DFT results

Calculations on HfZrO₄ (space group P4̄m2, #115) with DFT-PBE yield an electron effective mass of 0.88 m_0.

Calculations on LiH₂OCl (space group Cmcm, #63) ((100)-plane biaxial strain: -0.75%) with DFT-PBE (remark: doubtful) yield a direction-averaged hole mass mh (harmonic mean) of 1.637 m_0.